Calculated properties

According to r2SCAN on HSE06 geometries, lutetium substituting for hafnium adjacent to tantalum substituting for hafnium in monoclinic HfO<sub>2</sub> (P2<sub>1</sub>/c) (charge +1, spin 1/2, about C1 symmetry, nucleus: Hf with 7 O at 2.06 to 2.18 Å, 2.16 Å from the atom with the most spin) has a N↑ − N↓ in the atom's Voronoi cell of -0.014 electrons.